DFT results

Calculations on CuPS3 [P42/mnm] (under 4 GPa) with HSE yield a volumetric change of -12.68 %.

Calculations on Ni7VGe2 [I4/mmm] (under 6 GPa) with r²SCAN yield a volumetric change of -2.994 %.

Calculations on Ti3TaSi4C8 [R3m] (under 2 GPa) with r²SCAN yield a volumetric change of -1.006 %.

With GGA-PBEsol, we obtain for Fe3Co3Pd2 [P4mm] (at 12 GPa) a volumetric change of -4.904 %.

Calculations on FeMnGe [P63/mmc] (under 3 GPa) with GGA-PBEsol yield a volumetric change of -1.412 %.

With HSE, we obtain for Ga2SiGeO6 [P31m] (under 12 GPa) a volumetric change of -7.074 %.

With r²SCAN, we obtain for Cd3HgZn4Se8 [R3m] (at 1.5 GPa) a volumetric change of -2.501 %.

With r²SCAN, we obtain for In7N3Sb2As2 [P1] (under 1.5 GPa) a volumetric change of -1.915 %.

Calculations on FeY2O4 [I4/mmm] (under 2 GPa) with r²SCAN yield a volumetric change of -1.133 %.

With r²SCAN, we obtain for Ga4NP3 [P3m1] (under 12 GPa) a volumetric change of -9.421 %.

Calculations on Ge3Bi2Te6 [R3m] (under 2 GPa) with r2SCAN+rVV10 yield a volumetric change of -5.150 %.

With HSE06+D3, we obtain for COS [R3m] (under 2 GPa) a volumetric change of -19.36 %.

With r²SCAN, we obtain for PtRh3Ca2 [R-3m] (under 5 GPa) a volumetric change of -3.229 %.

Calculations on PdAu3Ga6 [P3m1] (at 16 GPa) with r²SCAN yield a volumetric change of -11.10 %.

Calculations on Ta4Pd [I4/m] (at 7.5 GPa) with r²SCAN yield a volumetric change of -3.337 %.

Calculations on BiLa4S7 [P-4m2] (under 1 GPa) with r²SCAN yield a volumetric change of -1.367 %.

Calculations on Ba2SrHf3O9 [P4/mmm] (at 4.5 GPa) with r²SCAN yield a volumetric change of -2.381 %.

Calculations on Fe5B2Si [I4/mcm] (under 3 GPa) with GGA-PBEsol yield a volumetric change of -1.353 %.

With r²SCAN, we obtain for RuZrTi2N4 [P-6m2] (under 6 GPa) a volumetric change of -2.300 %.

With r²SCAN, we obtain for Ga2In2PSb3 [P3m1] (under 6 GPa) a volumetric change of -9.172 %.

With r2SCAN+D3(BJ), we obtain for Re2Mo2S7Se [P3m1] (under 2 GPa) a volumetric change of -3.598 %.

With r2SCAN+D3(BJ), we obtain for SbGaSeTe2 [R3m] (under 2 GPa) a volumetric change of -5.434 %.

With r²SCAN, we obtain for In3Cu4Ni4Pd [P3m1] (under 9 GPa) a volumetric change of -5.170 %.

Calculations on Al7MgCaSr [P-4m2] (under 6 GPa) with r²SCAN yield a volumetric change of -8.570 %.